Computed values

pristine Ru(0001), reaction Hf(NEtMe)4 → C12H31HfN4* + H* (by C-H scission; Hf(NEtMe)4 = tetrakis(ethylmethylamido)hafnium), 1.01 nm² supercell / RPBE//r²SCAN+rVV10 (remark: not checked against measurements) / ΔE, separated reactants → adsorbed products: 0.62 eV
clean (100)-oriented TiN surface, reaction MoCl5 → MoCl4* + Cl* at a full inhibitor layer of methanethiol (bound by MeSH → CH3S* + ½ H2; 6.2 per nm²), 1.78 nm² supercell / optB88-vdW//r²SCAN+rVV10 (remark: not checked against measurements; other bonds change too) / ΔE, separated reactants → adsorbed products: -2.27 eV
CCCC* dissociation into CCC* and C* on the Si-terminated NbSi2(10-12) surface / rev-vdW-DF2 (remark: not checked against measurements; the surface itself rearranges) / ΔE of reaction with adsorbates at infinite separation: 0.45 eV
Cu2O(100) with a bridging OH density of 5.6 nm⁻², as a model of the native oxide on Cu, reaction [C6H6N]* + Hf(NMe2)4 → NMe2* + [C6H6N]Hf(NMe2)3 (Hf(NMe2)4 = tetrakis(dimethylamido)hafnium) at a full inhibitor layer of aniline (bound by aniline + OH* → C6H6N* + H2O; 4.2 per nm²), less one molecule per cell,, 1.43 nm² supercell / optB88-vdW//r²SCAN+rVV10 (remark: not checked against measurements; the separated products may be too high) / overall reaction energy, separated reactants to separated products: 1.31 eV
reaction W((CH3)3CN)2(N(CH3)2)2* → W((CH3)3CN)2(N(CH3)2)* + N(CH3)2* on W(110) / r²SCAN+rVV10//rev-vdW-DF2 (remark: this method puts whole depositions too far uphill) / ΔE of reaction with adsorbates at infinite separation: -1.11 eV
SiCl2N(CH3)2* → SiClN(CH3)2* + Cl* on Ru/Si-terminated RuSi(110) with the CsCl structure / RPBE//rev-vdW-DF2 (remark: not checked against measurements) / ΔE of reaction with adsorbates at infinite separation: 0.21 eV
splitting of Mo(PF2)(PF3)3* into co-products Mo(PF2)(PF3)2* and PF3* on the (110) face of molybdenum / optB88-vdW//rev-vdW-DF2 (remark: this method puts whole depositions too far uphill) / ΔE of reaction with adsorbates at infinite separation: -0.21 eV
MoO(NH)(OH)* + H* → MoO(NH)* + H2O* on the Mo/N-terminated β-Mo2N(001) surface / optB88-vdW//rev-vdW-DF2 (remark: this method puts whole depositions too far uphill) / ΔE of reaction with adsorbates at infinite separation: 0.62 eV
a-HfO2 with an OH site density of 6.7 sites/nm², reaction O-H* + HfCp(NMe2)3 → O-Hf(C5H5)(NMe2)2* + HNMe2 (HfCp(NMe2)3 = (cyclopentadienyl)tris(dimethylamido)hafnium) at a full inhibitor layer of butylamine (bound by BuNH2 + OH* → C4H10N* + H2O; 4.2 per nm²), 1.19 nm² supercell / r²SCAN+rVV10 (remark: not checked against measurements; a surface atom is drawn up, over an unknown barrier; one patch of a glass that a learned potential made; the separated products may be too high) / overall reaction energy, separated reactants to separated products: 1.76 eV
surface reaction CH3N(CH2)CH2O_ads → CH3N(CH2)CHO_ads + H_ads on single-crystal Cu(111) / r²SCAN+rVV10//rev-vdW-DF2 (remark: not checked against measurements) / ΔE of reaction with adsorbates at infinite separation: -0.19 eV
organosilicate glass (SiCOH) with CH3/Si = 2/3 (Si27C18O45H54 model), reaction Si-CH3 + HBr → Si-Br + CH4 of one molecule with one Si-CH3 bond, minimum encountered when sampling such bonds / r²SCAN on r²SCAN+rVV10 geometries (remark: the same calculation in r2SCAN+rVV10 missed its lab check on reaction energies; the glass is a bond-switching model) / reaction energy (relative to the gas-phase molecule and pristine glass, by-product in the gas phase, negative if exothermic): -1.07 eV
dissociation step *SiClCH3 → *CH3 + *SiCl on the (100) facet of CoSi terminated by both Co and Si / optB88-vdW//rev-vdW-DF2 (remark: not checked against measurements) / ΔE of reaction with adsorbates at infinite separation: 0.31 eV
NiAl(110) with 1.1 F per nm² on its terrace, etch step *NiF + *F → NiF2(g) (the Ni is an adatom, and takes F from the terrace), 0.92 nm² cell / RPBE//r²SCAN+rVV10 (remark: not checked against measurements; the open-shell product is less sure) / ΔE to the separated products: 2.71 eV / energy of the desorbed gaseous product relative to its adsorbed state: 2.59 eV / negative of the adsorption energy of the gaseous product in its most stable adsorbed form found: 2.78 eV
the reaction cyclo[C(CH)CHCHCHCH]* + O* → cyclo[C(C)CHCHCHCH]* + OH* on Rh(211) / r²SCAN+rVV10//rev-vdW-DF2 (remark: not checked against measurements; the slab's lower magnetic state isn't used) / ΔE of reaction with adsorbates at infinite separation: -0.60 eV
otherwise clean Si(001)-2×1, with its top layer of Ge, reaction SiHCl* → SiCl* + H* (decomposition of an adsorbed fragment; the group's H moves to a surface Ge atom that is bonded to its site) bridging neighbouring atoms of two dimers in one row (Ge and Ge), 2.36 nm² cell / HSE06-D3(BJ)//r²SCAN+rVV10 (remark: not checked against measurements; the initial surface has a lower form) / ΔE_rxn, product at the best site found: -0.35 eV
loss of one H from AlH3(N(CH3)3)* to form AlH2(N(CH3)3)* and H* on mixed Al/Ir-terminated IrAl(110) / rev-vdW-DF2 (remark: this method puts whole depositions too far uphill; a bond is so stretched that an adsorbate may be little more than its pieces) / ΔE of reaction with adsorbates at infinite separation: -0.14 eV
amorphous Al2O3 with 7.2 OH per nm², reaction Ru(tmm)(CO)3 → Ru(tmm)(CO)2* + CO (Ru(tmm)(CO)3 = tricarbonyl(trimethylenemethane)ruthenium) at a full inhibitor layer of bis(dimethylamino)dimethylsilane (bound by SiMe2(NMe2)2 + H* → SiC4H12N* + C2H7N; 1.8 per nm²), 1.11 nm² cell / optB88-vdW//r²SCAN+rVV10 (remark: not checked against measurements; one patch of a glass that a learned potential made; the slab has a lower form) / ΔE, separated reactants → adsorbed products: 1.17 eV / overall reaction energy, separated reactants to separated products: 1.41 eV
amorphous TiO2 with 4.1 OH per nm², reaction [C4H10O3P]H* + Hf(NMe2)4 → [C4H10O3P]Hf(NMe2)3* + HNMe2 (Hf(NMe2)4 = tetrakis(dimethylamido)hafnium) at a full inhibitor layer of butylphosphonic acid (bound by BuPO3H2 + OH* → PC4H10O3* + H2O; 3.4 per nm²), 1.46 nm² cell / optB88-vdW//r²SCAN+rVV10 (remark: not checked against measurements; one patch of a glass that a learned potential made; the separated products may be too high) / overall reaction energy, separated reactants to separated products: -1.83 eV
splitting of chemisorbed or physisorbed AlH(CH3) into AlH* + CH3* on aluminum-terminated θ-CuAl2(001) / optB88-vdW//rev-vdW-DF2 (remark: this method puts whole depositions too far uphill) / ΔE of reaction with adsorbates at infinite separation: 0.20 eV
non-crystalline silicon oxycarbide containing 9 atom % C but no H (simulation cell Si42C10O64), reaction Si-O + HF → Si-F + H-O of one molecule with one Si-O bond, minimum encountered when sampling such bonds / r²SCAN on r²SCAN+rVV10 geometries (remark: the same calculation in r2SCAN+rVV10 missed its lab check on reaction energies; the glass is a bond-switching model) / ΔrE relative to the infinitely separated molecule and glass, negative if exoergic: -1.79 eV
bare C54-TiSi2(001), reaction Hf(NMe2)4 → Hf(NMe2)3* + NMe2* (Hf(NMe2)4 = tetrakis(dimethylamido)hafnium) at a full inhibitor layer of butylphosphonic acid (bound by BuPO3H2 → PC4H10O3* + H*; 3.8 per nm²), 1.57 nm² cell / rev-vdW-DF2//r²SCAN+rVV10 (remark: not checked against measurements; other bonds change too; the slab has a lower form) / ΔE, separated reactants → adsorbed products: -0.99 eV
otherwise clean Si0.75Ge0.25(001)-(2×1) coherently strained to Si (−1.0% strain), reaction H* + H* → H2(g) (recombinative desorption) at neighbouring atoms of two dimers in one row (Ge-H and Ge-H), 2.36 nm² surface cell / RPBE//r²SCAN+rVV10 (remark: not checked against measurements; one random arrangement of the alloy) / reaction energy including product desorption: 0.50 eV / reaction energy to the adsorbed products, before desorption: 0.53 eV / energy needed to release the adsorbed product into the gas phase: -0.04 eV
reaction Ni(EtCp)* + H* → Ni* + EtCpH* on Si-terminated NiSi2(111), EtCpH: 1-ethylcyclopentadiene / RPBE//rev-vdW-DF2 (remark: this method puts whole depositions too far uphill) / ΔE of reaction with adsorbates at infinite separation: 0.10 eV
a-SiO2 with an OH site density of 4.1 sites/nm², reaction O-H* + PH2(tBu) → O-PH(tBu)* + H2 (PH2(tBu) = (tert-butyl)phosphine), 1.45 nm² supercell / optB88-vdW//r²SCAN+rVV10 (remark: not checked against measurements; one patch of a glass that a learned potential made; the slab has a lower form) / ΔE, separated reactants → adsorbed products: -0.68 eV / overall reaction energy, separated reactants to separated products: -0.60 eV / energy cost of desorbing the volatile by-product: 0.08 eV